Simulation summary

A (100) slab of ScTaCo2Bi2 (space group Pmn21) (8.6-Å-thick slab) was studied in HSE06, where its computed min. direct gap equals 0.680 eV. A (11-20) slab of CdHgSSe (space group P3m1) (6.3-Å-thick slab) was studied in HSEsol, where its computed min. direct gap equals 2.314 eV. A (11-20) slab of Al4PAs3 (space group P3m1) (4.0-Å-thick slab) was studied in HSE06, where its computed min. direct gap equals 2.954 eV. A (100) slab of Cd2HgSSe2 (space group I-4m2) (4.3-Å-thick slab) was studied in HSE06, where its computed min. direct gap equals 2.405 eV. Within vdW-DF2, Ag2S3 (space group Fdd2) is found to have a computed min. direct gap of 0.762 eV. PdTeO3 (space group P21/m) was studied in r2SCAN, where its computed min. direct gap equals 1.122 eV. Within PBEsol+D3(BJ), a (010) slab of imiterite Ag2HgS2 (3.9-Å-thick slab) is found to have a computed min. direct gap of 1.621 eV. Within HSEsol+SOC, a (11-20) slab of CsPbTlBr6 (space group P312) (3.8-Å-thick slab) is found to have a computed min. direct gap of 2.869 eV.